Calculated properties

Formula & Space group & System & Functional & Remark & Highest zone-center phonon [cm⁻¹] \\
\hline
Si2CGe & P-4m2 & - & PBE+D3(BJ) & without LO-TO splitting & 623 \\
δ′-niobium(III) nitride & P6$_3$/mmc & +1.6% biaxial strain in (0001), no Poisson relaxation & PBE & without LO-TO splitting & 613 \\